DFT results

crystal	symmetry	case	theory	remark	mean electron effective mass [m_e]
triclinic C7H3ClN2O2	No. 2	external pressure of 4.5 GPa	r2SCAN+D3(BJ)	doubtful	4.21
monoclinic C2N4O4S3	No. 15	external pressure of 4.5 GPa	r2SCAN+rVV10	-	2.26
rhombohedral Pb5SSe3Te	No. 160	-	DFT-PBEsol	doubtful: the gap is so narrow that the bands may be inverted	0.11
tetragonal germanium(IV) sulfide (GeS2)	No. 137	external pressure of 3 GPa	r2SCAN+D3(BJ)	-	0.23